DFT results

NbSc2B6 in P6/mmm was studied in AM05, where its DOS within ~0.4 eV of EF equals 0.176 states/eV per atom.
Within DFT (PBEsol), titanium replacing vanadium (Ti_V) in GaCoRuV in F-43m (substitution level 1/8) is found to have a DOS within ~0.4 eV of EF of 0.853 states/eV per atom, a spin polarization ratio near the Fermi energy of 45.11 %, a total spin magnetic moment of the cell of 6.737 μB and a maximum local spin moment of 0.736 μB.
Within rVV10, Cd substituting for Cu in MgCu2SnTe4 in P-42m (25% Cd) is found to have a DOS within ~0.4 eV of EF of 0.232 states/eV per atom.
Within DFT (r2SCAN), neutral titanium on the tantalum site (Ti_Ta) in Mo4NbTa2Ti in R-3m (supercell of 32 atoms) is found to have a DOS within ~0.4 eV of EF of 1.020 states/eV per atom.
Within DFT (r2SCAN), AlPd6Hf in P4/mmm is found to have a DOS within ~0.4 eV of EF of 0.407 states/eV per atom.
Vanadium replacing tungsten (14-fold site) in CrW4Ta3 in P4/mmm (substitution level 1/16) was studied in optB86b-vdW, where its DOS within ~0.4 eV of EF equals 0.634 states/eV per atom.
Within DFT (r2SCAN), Ir3Nb in R-3m is found to have a DOS within ~0.4 eV of EF of 0.390 states/eV per atom, an arithmetic mean of the Voigt and Reuss shear moduli of 225.7 GPa, a polycrystalline Young's modulus (Hill) of 554.1 GPa, an elastic constant C11 of 665.6 GPa, an elastic constant C12 of 192.2 GPa and an elastic constant C13 of 160.1 GPa.
Boron replacing nitrogen (B_N) (next to 3 Ti and 3 Zr) in V2TiZrN4 in R-3m (4.17% B doping) was studied in OFR2 (remark: doubtful: the cells may differ in a second way, such as a distortion that only some of them made, so their differences needn't come from the stated change), where its DOS within ~0.4 eV of EF equals 0.560 states/eV per atom.